Computed values

Q: What does DFT (PBEsol) give for isolated Mo(ads) on biaxially strained Ag(111) (ε = −3%, compressive) (remark: the same calculation in r2SCAN+rVV10 missed its lab check on metal adatoms)?
A: The adatom binding energy relative to the free atom (negative = bound) is -2.126 eV.

Q: What does ωB97X-D3(BJ) give for the gas-phase proton-transfer reaction BBr<sub>3</sub> + H<sub>2</sub>O<sub>2</sub> → BBr<sub>2</sub>OOH + HBr?
A: The distance between the B and Br atoms of the reacting bond in the first reactant is 1.89 Å, the Mayer bond order of the first reactant's reacting boron–bromine bond is 1.38, the Hirshfeld partial charge on the B atom of the first reactant is 0.09 e, the length of the reacting H–O bond in the second reactant is 0.97 Å and the MBO(H–O) for the reacting bond in the second reactant is 0.98.